r2SCAN+rVV10 predicts that the MgPbSe2(11-20) surface [R3m] (10.0 Å thick film) has a CBM depth below vacuum of 3.0 eV.

HSE gives the ZrMoO4(110) surface [I4_1/amd] (7.0 Å thick film) a CBM depth below vacuum of 2.2 eV.

LDA predicts that a Br dopant on a S site (Br_S) (site 3 of 3) in a sheet of N2S3Cl2 (1 in every 15 substituted) (remark: doubtful) has a CBM depth below vacuum of 5.4 eV.

r²SCAN gives the BeZnSe2(100) surface [Pmn2_1] (9.5 Å thick film) a CBM depth below vacuum of 3.3 eV.

vdW-DF3-opt2 predicts that the HfPt2O6(10-11) surface [P-31m] (12.5 Å thick film) has a CBM depth below vacuum of 6.0 eV.

HSEsol predicts that a slab model of the (110) surface of LaCN2F (thickness: approx. 13 Å, indexing: ordered cell, substitution: H for outermost F) has a CBM depth below vacuum of 2.1 eV.

LDA predicts that the SrBeAsH(11-20) surface [P3m1] (4.0 Å thick film) has a CBM depth below vacuum of 2.8 eV.

LDA gives the LaAs2(001) surface [P2_1/c] (15.2 Å thick film) a CBM depth below vacuum of 3.6 eV.

TPSS gives the CsPbI3(110) surface [Cmcm] (9.0 Å thick film) a CBM depth below vacuum of 2.9 eV.

HSE gives an atomically thin sheet of ordered Hf0.25Zr0.5Ti0.25S2 a CBM depth below vacuum of 5.3 eV.

GGA-PBEsol gives the ordered In0.8Ga0.2As0.4Sb0.6(100) surface [Imm2] (4.4 Å thick film) a CBM depth below vacuum of 4.0 eV.

HSE gives the (11-20) surface of Cs3RbK2Sb2 [P3m1] (12.3 Å film) a CBM depth below vacuum of 1.9 eV.

LDA gives the ordered PbS0.75Se0.25(010) surface [P2_1/m] (10.5 Å thick film) a CBM depth below vacuum of 4.1 eV.

GGA-PBEsol gives the ordered In0.4Ga0.4Al0.2As(100) surface [I-4m2] (4.1 Å thick film) a CBM depth below vacuum of 3.9 eV.

HSE gives the (10-10) surface of NaN3 [R-3m] (7.4 Å film) a CBM depth below vacuum of 2.3 eV.

r²SCAN predicts that the CaWO4(100) surface [I4_1/amd] (3.7 Å thick film) has a CBM depth below vacuum of 2.6 eV.

HSE gives the YAgSe2(001) surface [P2_12_12_1] (13.6 Å thick film) a CBM depth below vacuum of 4.3 eV.

mBEEF predicts that the CsIF(110) surface [I4/mmm] (9.3 Å thick film) has a CBM depth below vacuum of 2.9 eV.

GGA-PBEsol predicts that the (010) surface of RuSbAs [P21/c] (6.4 Å film) has a CBM depth below vacuum of 4.7 eV.

HSE gives the ordered In0.4Al0.6As(010) surface [Cm] (4.1 Å thick film) a CBM depth below vacuum of 3.4 eV.

GGA-PBEsol predicts that the antifluorite Mg2C(111) surface (18.8 Å thick film) has a CBM depth below vacuum of 2.2 eV.

GGA-PBEsol predicts that the RbCa2Cl5(100) surface [Immm] (4.2 Å thick film) has a CBM depth below vacuum of 1.9 eV.

PBEsol+D3(BJ) gives the Be3ZnCd2Se3Te3(10-10) surface [P31m] (12.2 Å thick film) a CBM depth below vacuum of 3.7 eV.

rVV10 gives an atomically thin sheet of CaThBr6 [Pmma] (1L) (remark: doubtful: a label or description may not fit the structure that was computed) a CBM depth below vacuum of 4.4 eV.

r²SCAN gives the SrSnS2(010) surface [Pmn2_1] (11.8 Å thick film) a CBM depth below vacuum of 1.9 eV.

GGA-PBEsol gives a sheet of Sb2S3 a CBM depth below vacuum of 4.3 eV.

r²SCAN gives the (11-20) surface of Mg2Cd3S4Te [R3m] (4.2 Å film) a CBM depth below vacuum of 3.4 eV.

HSE06+D3 gives an atomically thin sheet of Hf2SnS6 [P-31m] (1L) a CBM depth below vacuum of 5.6 eV.

LDA gives an atomically thin sheet of LiTlCl4 [C2/m] (number of layers: 3) a CBM depth below vacuum of 5.8 eV.

r²SCAN predicts that the BeHgZnTe3(010) surface [Imm2] (8.5 Å thick film) has a CBM depth below vacuum of 3.6 eV.

HSE predicts that the VOF(001) surface [P4_12_12] (7.6 Å thick film) has a CBM depth below vacuum of 3.0 eV.

HISS predicts that an I dopant on a Cl site (I_Cl) in a sheet of ScOCl (1 in every 8 substituted) (remark: doubtful) has a CBM depth below vacuum of 3.0 eV.